Calculated properties

TaHfCr2C2N2 [C2/m]; HSE06; magnetic moment: 0.63 μB per atom
Pb2Zn2AsP2Sb [P1]; r²SCAN; volume: 26.6 Å³ per atom
B2 PdAl [Pm-3m]; GW (G0W0@PBEsol); density of states within about 0.2 eV of the Fermi level: 0.316 states/eV per atom; mean Fermi velocity: 10.39 10⁵ m/s
Lu5LaN6 [C2/m]; HSE06 (remark: doubtful); calculated band gap: 1.00 eV
PdNi4Cu4In3 [P3m1], at 3 GPa; PBEsol; lattice constant a: 4.181 Å; lattice constant c: 10.41 Å; density: 9.906 g/cm³; mean distance to the nearest neighbour: 2.509 Å
In3PAs2 [Cm]; PET-OMat-S (machine-learned potential); energy relative to the Pm order with 44% unlike pairs: 1.938 meV/atom
CoNiAs [P4/nmm]; MACE-MPA-0 (machine-learned potential); formation energy: -0.21 eV per atom
HfAg3NaTe4 [P-43m], +1.6% uniaxial strain along [001]; r²SCAN; electron effective mass: 1.48 electron masses
SrCaZr2O6 [I-42m]; MACE-MPA-0 (machine-learned potential); volume: 14.0 Å³ per atom
HgCd4S4Te [Cm]; HSE06; calculated band gap: 1.00 eV
Ge7C [Pm]; mBEEF (remark: doubtful: it includes the strain energy of another functional's geometry); formation energy: 0.30 eV per atom
NbSn2PtTe7Se [Pm], -2.25% uniaxial strain along [001], other dimensions held; PBEsol; mean distance to the nearest neighbour: 2.691 Å; shortest distance from Sn to its first shell of neighbours: 2.748 Å; longest distance from Sn to its first shell of neighbours: 3.057 Å
Ni4WHf2Ge4 [Immm]; PBEsol; formation energy: -0.45 eV per atom
C18H12N4 [P-1], +1.5% biaxial strain in the (001) plane; rVV10; calculated band gap: 1.48 eV
ordered Mg0.5Cd0.5Se [P-6m2]; r²SCAN; volume: 26.2 Å³ per atom
Zr2Hf2PtSe10 [P3m1]; HSE06; calculated smallest direct gap: 1.563 eV